DFT results

Compound & Symmetry & Case & Method & Remark & Result \\
\hline
hexagonal Hf$_4$AuGeN$_2$(11-20) slab & No. 187 & 6.4 Å film & GGA-PBEsol & - & work function 3.63 eV \\
cubic CaCu$_6$O$_8$ & No. 225 & neutral vacancy on the Cu sublattice, 30-atom cell & r²SCAN & - & mean outward shift of the defect site's first shell of neighbours 0.295 Å; largest shift of a host atom 0.295 Å \\
tetragonal BaAu$_2$Si & No. 141 & - & GGA-PBEsol & - & shear modulus (Hill average) 17.03 GPa; Young's modulus (Hill average) 47.11 GPa; elastic constant C11 109.6 GPa; elastic constant C12 28.64 GPa; elastic constant C13 45.98 GPa; elastic constant C33 159.1 GPa \\
Ta10W & C2/m & (001) surface, 18.5 Å film & BEEF-vdW & doubtful: it includes the strain energy of another functional's geometry & surface energy 2.94 J/m² \\
tetragonal LaIn$_2$Sn & No. 123 & - & GGA-PBEsol & - & density of states within about 0.4 eV of the Fermi level 0.504 states/eV per atom \\
hexagonal Sr$_2$NiCuAs$_2$ & No. 187 & neutral C interstitial defect, 24-atom cell, from the pure elements & r2SCAN+SOC & doubtful: it includes the strain energy of another functional's geometry & formation energy 2.53 eV \\
orthorhombic Hg$_3$ZnS$_2$Se$_2$ & No. 35 & substitutional Cu impurity at the Zn site, 1 in 4 & GGA-PBEsol & - & theoretical gap between filled and empty levels 0.000 eV \\
orthorhombic La$_2$RhPt$_3$Si$_4$ & No. 21 & substitutional Sr impurity at the La site, 1 in 6 & r²SCAN & - & density of states within about 0.4 eV of the Fermi level 0.476 states/eV per atom \\
Ru2Pt3 & R-3m & (10-11) surface, 4.7 Å film & v2-sregTM & - & density of states within about 0.2 eV of the Fermi level 1.524 states/eV per atom \\
monoclinic Hf$_4$NbC$_2$N$_3$ & No. 8 & neutral vacancy on the Hf sublattice (site 4 of 4), 30-atom cell & mBEEF & - & density of states within about 0.4 eV of the Fermi level 0.232 states/eV per atom \\
tetragonal Ni$_4$Pt$_4$Cu & No. 139 & - & AM05 & - & net magnetic moment 0.43 μB per atom \\
tetragonal Rb$_2$ZrClBr$_5$ & No. 107 & substitutional Se impurity at the Cl site, 1 in 4 & HSE06 & doubtful: it includes the strain energy of another functional's geometry & substitution energy 3.20 eV \\
trigonal LaAu$_2$ZnAl$_2$(11-20) slab & No. 164 & 6.6 Å film & GGA-PBEsol & - & work function 4.08 eV \\
monoclinic Sn$_2$GeSi & No. 8 & neutral vacancy on the Si sublattice (site 3 of 3), 24-atom cell & GGA-PBEsol & - & density of states within about 0.4 eV of the Fermi level 0.240 states/eV per atom \\
hexagonal Mn$_3$Ge & No. 194 & substitutional Be impurity at the Ge site, 16.7% Be & GGA-PBEsol & - & lattice constant a 5.036 Å; lattice constant c 4.074 Å; mean distance from the doped site to its 12 nearest neighbours 2.465 Å; change in volume per atom -2.640 % \\
trigonal ZrSn$_2$Se$_6$ & No. 162 & atomically thin sheet, 1 layer & SOGGA & - & ionization potential 6.02 eV \\